DFT results

crystal & space group & system & method & remark & result \\
\hline
α-KHF2 & I4/mcm & holes & HSE06 + SOC & The holes are so heavy that they may hop rather than move in bands, which the calculation assumes & maximum S²σ/τ at 300 K 39 ×10¹⁰ W/(m K² s); maximum S²σ/τ at 600 K 39 ×10¹⁰ W/(m K² s); maximum S²σ/τ at 900 K 33 ×10¹⁰ W/(m K² s) \\
Al4SiC4 & P63mc & - & HSE06 + SOC & - & intrinsic a-axis thermopower at 900 K -730 uV/K \\